First-principles data

compound; symmetry; system; theory; remark; result
clean (110) face of InSb; -; "reaction SiH4(g) → SiH3* + H* (dissociative adsorption; SiH3 goes to the Sb atom and H to the In atom) at two bonded surface atoms (bare In and bare Sb), 1.80 nm² cell"; r2SCAN+rVV10; -; "Si–Sb distance for the bond formed in the reaction, in the product 2.60 Å; H–In distance for the bond formed in the reaction, in the product 1.75 Å"
pristine Cu(100); -; ordered monolayer of the phosphonic acid C11H23O3P (R-PO(OH)2 → RPO3H* + ½ H2, R = undec-10-enyl), 5.26 molecules per nm², 2 per cell; BEEF-vdW on rev-vdW-DF2 geometries; not checked against measurements; WF of the uncoated surface 4.73 eV
unsupported 6-cation-layer (111) slab cleaved from ferroelectric o-Hf0.5Zr0.5O2 (Pca21); -; polar axis c, Hf and Zr in alternate planes, 1×2 cell, with 2 × (OH⁻ added on the positive face and H⁺ added on the negative face), doped with 2 La for Hf and 1 O vacancy per 91 Å² cell, dopants in the middle layers; one-shot HSE06 on r2SCAN+rVV10 orbitals and geometries; not checked against measurements; E_sol (from h-La2O3, releasing m-HfO2) 0.716 eV per La
a Si dangling bond (backed by three C) near the interface of SiO2 on 4H-SiC(1-100); -; 0.2 Å into the 4H-SiC from interface 1, total charge 0, reaction: Si• + HF → Si-F + H; DFT-r2SCAN; "one path at one site in one model; the released atom ends up bonded, not free; the products have a lower arrangement; not checked against measurements"; final-state energy, EFS, with the bare neutral dangling bond and HF in the gas phase as the energy zero -0.41 eV
bixbyite In2O3; Ia-3; Br on O's site, net spin 1 μB at charge +2 and 0 μB at charge +1; HISS; "the host also self-traps holes; such barriers missed their lab check, and real ones can be far lower"; "classical thermal barrier for hole capture from the 1D configuration-coordinate model, starting charge state +1 0.05 eV; hole capture barrier from Marcus theory (initial charge state +1) 0.05 eV"
clean AlAs(001)-c(4×4)β; -; reaction PH3(g) → PH2* + H* (dissociative adsorption) at the two atoms of one dimer (bare As and bare As), the dimer is the middle one of its block, 1.28 nm² cell; rev-vdW-DF2//r2SCAN+rVV10; "not checked against measurements; other bonds change too"; reaction energy ΔEr with respect to the isolated reactants 1.05 eV
reaction of aqueous HF2⁻ with the Si(OH)3–SbH2 cluster (Sb-doped Si model) breaking the Si–Sb bond; -; 3 further explicit waters, etchant at 1 mol/L, associative path; ωB97M-V/C-PCM//B3LYP-D4; "this method missed its lab check; the change with temperature is unreliable"; decadic logarithm of the Eyring–Polanyi rate per bond in s⁻¹ at 80 °C with etchant at 1 mol dm⁻³ 3.6
Al(CH2CHCH2)(N(CH3)2) adsorbed on Al-terminated NiAl(100); -; -; rev-vdW-DF2; -; "d_Al–N of the adsorbed species 1.98 Å; d_C–N of the adsorbed species 1.48 Å"
amorphous InGaZnO4 quenched at 3 K/ps; -; O atom (bonded to 1 In and 2 Ga at 1.84 to 2.05 Å), defect-free, quenched sample 6; DFT-r2SCAN; "such values missed their lab check; a learned potential made the glass"; "NQCC C_Q for ¹⁷O 5.48 MHz; asymmetry ηQ of the quadrupole coupling tensor 0.28"
wurtzite aluminium nitride; -; Ca-H pair (Ca_Al–H_i), net spin 1 μB at charge -1 and 0 μB at charge -2; DD-r2SCAN + one-dimensional multiphonon theory with HSE06 coupling; "one charge is never the lowest (negative U); the pair isn't bound at some charges; from an extrapolated curve; other routes probably dominate; depends on where the coupling is taken; such values missed their lab check badly, and real capture can be far faster"; direct MPE hole capture cross section at 300 K (initial charge -2) 1.2e-22 cm²
bare Si(111)-(2×2) with adatoms and rest atoms, with adsorbed MoO2Cl2; -; coverage 0.65 per nm², intact; HSE06-D3//r2SCAN+rVV10; "the same calculation in r2SCAN+rVV10 missed its lab check; not fully relaxed; at best metastable, as a reacted form is lower in r2SCAN+rVV10"; binding energy to the surface (negative if bound) -3.57 eV
amorphous InZnO_x (In/Zn = 1/1); -; O atom (neighbours Zn at 1.90 Å (which has 4 O), Zn at 1.98 Å (4 O), Zn at 2.00 Å (4 O), In at 2.13 Å (5 O)), defect-free, quenched sample 7, 1 eV broadening, energy scale calibrated to ZnO's measured peak; r2SCAN with a full core hole; "such values missed their lab check; a learned potential made the glass"; "O K-edge absorption threshold (taken at a cross-section of 0.25 Mb) 532.30 eV; O K-edge absorption centroid position in the 528–548 eV window 538.70 eV; photon energy of the 1st of 3 absorption maxima at the oxygen K edge 535.2 eV; energy position of oxygen K-edge XANES peak 2 of 3 537.8 eV; O K-edge XAS peak energy E_peak (3rd of 3) 542.4 eV"
surface reaction H2O_ads → OH_ads + H_ads on Ru(10-15) with 5.9 × 10¹⁴ cm⁻² of preadsorbed C2H5; -; 1.35 nm² cell; harmonic transition-state theory on RPBE//rev-vdW-DF2; "the layer rearranges into a lower form than its reference; the layer has a lower arrangement that the search missed; the search may have missed a lower arrangement of the layer"; log₁₀(k_−1/s⁻¹), reverse step, per site with θ = 1 for each reacting adsorbate, T = 300 °C 1.9
bare a-Al2O3 surface; -; O atom (bonded to C, and to Al of the surface) of intact adsorbed acetylacetone (enol), coverage 0.90 per nm²; r2SCAN ΔSCF on r2SCAN+rVV10 geometries; "one small patch, and a learned potential made the glass; at best metastable, as a reacted form is lower"; "O 1s core ionization energy (relative to the vacuum level of the surface with no adsorbate, calibrated using one experimental peak) 537.42 eV; O 1s binding energy shift relative to the substrate peak 0.55 eV; initial-state contribution to the O 1s core-level shift relative to the substrate peak 0.20 eV; screening component of the substrate-referenced oxygen 1s binding-energy shift 0.35 eV"
amorphous HfO2 bearing 6.7 fluorine atoms per square nanometer; -; "F atom (bonded to C; one of 6 alike) of intact adsorbed hexafluoroacetylacetone (enol), coverage 0.84 per nm²"; r2SCAN on r2SCAN+rVV10 geometries; "one small patch, and a learned potential made the glass; the surface is metastable, as it has a lower form; a bond of the surface opens"; "net Bader charge of the fluorine atom in the ground state -0.66 e; Bader atomic charge q(F) in the core-hole final state, hole charge counted 0.08 e; gain in QTAIM electron population of the adsorbate due to the core hole (exaggerates the charge transfer) 0.18; max–min spread in initial-state F 1s chemical shifts among like atoms 0.36 eV"
the reaction Mo(CH2CHCH2)Cp(CO)2* → Mo(CH2CCH2)Cp(CO)2* + H* on Mo(321) precovered with 10.8 O per nm²; -; 1.67 nm² cell; harmonic transition-state theory on optB88-vdW//rev-vdW-DF2; "the same calculation in rev-vdW-DF2 missed its lab check on clean surfaces' barriers; an adsorbed state may be short-lived; it may split as it lands; may be too fast, as any rise to the separated fragments isn't counted"; "log10 k_fwd (s⁻¹) at 200 °C -0.2; log10 k_fwd (s⁻¹) at 300 °C 2.0; log10 k_fwd (s⁻¹) at 400 °C 3.6"
an O vacancy near the interface of orthorhombic HfO2(100) on amorphous Al2O3; -; 0.1 Å into the orthorhombic HfO2 from interface 2, at a site bonded to 1 Al + 2 Hf; TASK; "one site in one model; a metastable level in HSE06; the same calculation in HSE06 missed its lab check"; "thermodynamic transition level (+2/+1) with respect to the valence band maximum of orthorhombic HfO2 4.24 eV; thermodynamic transition level (+1/0) with respect to the valence band maximum of orthorhombic HfO2 3.29 eV; thermodynamic transition level (0/-1) with respect to the valence band maximum of orthorhombic HfO2 5.26 eV"
monoclinic zirconium oxide; -; substitutional Cr on the Zr site (Cr_Zr), charge -1, spin 3/2, about C1 symmetry, nucleus: O with 3 Zr at 2.08 to 2.14 Å, 2.79 Å from the atom with the most spin; r2SCAN on HSE06 geometries; -; "CQ(¹⁷O) 1.86 MHz; local spin population from Voronoi analysis 0.015 electrons"
amorphous Ga-Zn oxide (Ga:Zn = 2:1); -; "O atom (bonded to 3 Ga; 2.48 Å from the defect) at an O vacancy (charge +2; the missing O was bonded to 2 Ga and 1 Zn; nearest metals Ga at 2.3 Å, Zn at 2.3 Å, Ga at 2.4 Å, Ga at 3.1 Å and Ga at 3.4 Å)"; DFT-r2SCAN; "not checked against measurements; a learned potential made the glass; without the cell's charged background, about 0.2 eV higher per unit of positive charge; with the core hole its sign may differ"; "O 1s binding energy shift in the initial-state approximation, relative to the O mean in the pristine film 1.10 eV; O 1s BE shift (initial state only, same atom, defective minus pristine) 1.07 eV"
α-cristobalite SiO2(101) with 4.9 single silanols per nm²; -; "reaction O-Ta(NMe2)2(OH)2* + H2O → O-Ta(NMe2)(OH)3* + HNMe2 (co-reactant's ligand exchange; following O-H* + Ta(NMe2)5 → O-Ta(NMe2)4* + HNMe2 and then O-Ta(NMe2)4* + H2O → O-Ta(NMe2)3(OH)* + HNMe2 and then O-Ta(NMe2)3(OH)* + H2O → O-Ta(NMe2)2(OH)2* + HNMe2; the grafted Ta is bonded to one O and one OH of the surface), 1.63 nm² cell"; rev-vdW-DF2//r2SCAN+rVV10; not checked against measurements; "E_ads before reaction (negative = bound) -0.74 eV; net energy change from isolated reactants to isolated products -0.08 eV; ΔE_rxn (separated reactants → separated products, best site found) -0.38 eV; energy of reaction with all products still adsorbed, relative to the isolated reactants -1.35 eV; desorption energy of the gas-phase product 1.28 eV"
amorphous InZnO_x (In/Zn = 1/5); -; "O atom (bonded to 1 In and 3 Zn; 3.50 Å from the defect) at an O vacancy holding one H (charge +1; as H on metal; the missing O was bonded to 1 In and 3 Zn; nearest metals Zn at 2.1 Å, Zn at 2.2 Å, Zn at 2.4 Å, In at 2.4 Å and Zn at 3.1 Å)"; LAK on r2SCAN geometries; "such values missed their lab check; a learned potential made the glass"; NQCC C_Q for ¹⁷O 2.07 MHz
step CH2C(C)CH* → CH2CC* + CH* on the (001) surface of η2-CuAl (b < c < a) with Al/Cu termination; -; -; RPBE//rev-vdW-DF2; not checked against measurements; ΔE of reaction with adsorbates at infinite separation -0.12 eV
interstitial H near the interface of Al2SiO5 on GaN(0001); -; 0.3 Å into the GaN from interface 2, the N face, (000-1), of GaN against Al2SiO5, bonded to 1 N at charge +1, bonded to 1 Si at charge -1; TASK; "one site in one model; the same calculation in HSE06 missed its lab check"; +1/-1 trap level above the GaN valence band edge 2.66 eV
amorphous Ti38B25N37 with one added Hf atom; -; relaxed from the largest voids, mean over sites; DFT-r2SCAN; "not checked against measurements; a learned potential made the glass"; formation energy in the Hf-rich limit (bulk Hf reference) -1.27 eV